First-principles data

monoclinic mercury tungstate (space group C2/c, No. 15) was studied in PBE, where its net spin moment equals 0.00 μB/atom.
orthorhombic CCa2Co2Ga (space group Immm, No. 71) was studied in r²SCAN, where its E_form equals -0.19 eV atom⁻¹.
Within r²SCAN, orthorhombic BiCa4Co5Y8 (space group Immm, No. 71) is found to have an E_form of -0.10 eV atom⁻¹.
ScCuSi (space group Pnma) was studied in PBE, where its net spin moment equals 0.00 μB/atom.
Within HSE06, CdFeO3 (space group R-3) is found to have an E_form of -1.11 eV atom⁻¹.
Within r²SCAN, cubic Fe9Ir4Rh3 (space group Pm-3m, No. 221) is found to have an atomic volume of 13.3 Å^3/atom.
Within r²SCAN, tetragonal F6KrSiTl2 (space group I4/mmm, No. 139) is found to have a ρ_calc of 5.65 g cm⁻³ and an atomization energy per atom of 3.97 eV atom⁻¹.
tetragonal FRuSnSr (space group P4/nmm, No. 129) was studied in r²SCAN (remark: the magnetic order is undecided), where its largest atomic magnetic moment equals 1.04 μ_B, its magnetization equals 0.13 T, its absolute DOS spin polarization at EF equals 30 % and its energy change from FM to the most stable non-FM ordering equals 0.0 meV per magnetic atom.
Tl2FeGaO4 (space group I-4) was studied in r2SCAN+rVV10, where its E_form equals -1.43 eV atom⁻¹.
Within HSE06, tetragonal magnesium indium telluride (space group I-42m, No. 121) is found to have a theoretical energy gap of 1.52 eV.
Zn2SiS4 (space group Pmc21) was studied in r²SCAN, where its net spin moment equals 0.00 μB/atom.
monoclinic rhenium tetrafluoride (space group C2/m, No. 12) (no spin) was studied in r²SCAN, where its theoretical energy gap equals 1.77 eV.
LiNbO3-type LiO3Re was studied in r²SCAN, where its largest atomic magnetic moment equals 0.65 μ_B, its magnetization equals 0.00 T, its absolute DOS spin polarization at EF equals 0.0 % and its energy change from FM to the most stable non-FM ordering equals -38 meV per magnetic atom.
trigonal F6Rb2Tc (space group P-3m1, No. 164) was studied in HSE06, where its theoretical minimum direct energy gap equals 4.50 eV.
rhombohedral Co3MgNiO8 (space group R3m, No. 160) was studied in r2SCAN+U, where its ρ_calc equals 4.88 g cm⁻³ and its energy relative to the most stable decomposition products equals 101 meV per atom.
Within r²SCAN, monoclinic B11C3Li2 (space group Cm, No. 8) (remark: the magnetic order is undecided) is found to have a net spin moment of 0.04 μB/atom.
Within HSEsol, TlPbCl3 (space group R3c) is found to have a net spin moment of 0.00 μB/atom.
tetragonal AlKS4Si (space group P4/nbm, No. 125) was studied in r²SCAN, where its ρ_calc equals 1.99 g cm⁻³ and its atomization energy per atom equals 4.24 eV atom⁻¹.
Within an optimally tuned hybrid (PBE-based, with a spin-orbit correction), trigonal AgGaP2Se6 (space group P-31c, No. 163) is found to have a theoretical direct–fundamental bandgap difference (optimally tuned hybrid functional) of 0.00 eV.
orthorhombic B2F7K (space group P212121, No. 19) (start: r²SCAN) was studied in G0W0@r2SCAN, where its minimum over k of Ec(k) − Ev(k) in r2SCAN-based G0W0 equals 13.96 eV and its direct QP gap minus fundamental QP gap (G_0W_0 from r2SCAN) equals 0.00 eV.
Within r²SCAN, triclinic Br7OsS (space group P1, No. 1) is found to have a magnetization μ_0M (r2SCAN) of 0.00 T.
In experiments on FeO4V2 (spinel, Fd-3m), the saturation moment per atom is 0.279 μB. Within r²SCAN, tetragonal FeO4V2 is found to have a largest atomic magnetic moment of 3.47 μ_B, a magnetization of 0.00 T and an absolute DOS spin polarization at EF of 100 %.
Experiment gives La2CuO4 (Cmce) a density of 7.03 g/cm³ (single crystal, annealed in N2). Within r²SCAN, orthorhombic lanthanum cuprate (space group Cmce, No. 64) is found to have a ρ_calc of 7.06 g cm⁻³, an energy relative to the most stable decomposition products of 25 meV per atom and an atomization energy per atom of 6.15 eV atom⁻¹.
Within PBE, tetragonal BeF4Mg (space group I-4, No. 82) is found to have an E_form of -3.33 eV atom⁻¹.